Calculated properties

1. TiS2 (I41/amd): SOGGA DOS near E_F (about ±0.2 eV) 0.278 states/eV per atom
2. SrTiSb (I4/mmm), +1% biaxial strain in the (110) plane, other dimensions held: r2SCAN+SOC DOS near E_F (about ±0.2 eV) 0.951 states/eV per atom, elastic strain energy 1.912 meV/atom, mean in-plane stress (negative in compression) 1.063 GPa
3. InGa2N2As (P3m1, #156): OFR2 DOS near E_F (about ±0.2 eV) 0.093 states/eV per atom
4. LaCo2B2 (Fddd, #70), lattice fixed to that of YCo2B2: HSE12s DOS near E_F (about ±0.2 eV) 0.343 states/eV per atom
5. MoRu2 (Cmcm): hybrid DFT (HSE06) DOS near E_F (about ±0.2 eV) 0.719 states/eV per atom
6. Ta5Zr (Cmmm, #65), lattice fixed to that of Ta5Nb: DFT (PBEsol) DOS near E_F (about ±0.2 eV) 1.469 states/eV per atom
7. Ag7Pt (Fm-3m), on the lattice of Rh7Pt: DFT (LDA) DOS near E_F (about ±0.2 eV) 0.229 states/eV per atom
8. BaCaAu2Ag2 (P-3m1, #164): DFT (LDA) DOS near E_F (about ±0.2 eV) 0.344 states/eV per atom
9. ZrCuAl2 (P4/mmm): hybrid DFT (HSE06) DOS near E_F (about ±0.2 eV) 0.292 states/eV per atom, Fermi velocity averaged over the Fermi surface 6.964 10⁵ m/s
10. D022 VNi3: hybrid DFT (HSE06) DOS near E_F (about ±0.2 eV) 0.351 states/eV per atom, Fermi velocity averaged over the Fermi surface 4.642 10⁵ m/s
11. MgVRu2 (P4/mmm, #123): PBEsol+SOC DOS near E_F (about ±0.2 eV) 0.690 states/eV per atom, Fermi velocity averaged over the Fermi surface 3.680 10⁵ m/s
12. Hf2TiS2Se4 (P3m1), -1.5% biaxial strain in the (0001) plane: rev-vdW-DF2 DOS near E_F (about ±0.2 eV) 0.146 states/eV per atom
13. NbIr (Cmmm, #65): TASK DOS near E_F (about ±0.2 eV) 0.721 states/eV per atom, Fermi velocity averaged over the Fermi surface 4.753 10⁵ m/s
14. SrAuSi (I-4m2, #119): DFT (LDA) DOS near E_F (about ±0.2 eV) 0.556 states/eV per atom
15. Fe5Ga (Cmmm), +0.8% biaxial strain in the (001) plane: r2SCAN+rVV10 DOS near E_F (about ±0.2 eV) 0.542 states/eV per atom, DOS spin polarization near E_F -34.24 %, largest local magnetic moment (spin contribution) 2.823 Bohr magnetons
16. MgRhCuIn (Pmmm): optB86b-vdW DOS near E_F (about ±0.2 eV) 0.467 states/eV per atom, Fermi velocity averaged over the Fermi surface 5.825 10⁵ m/s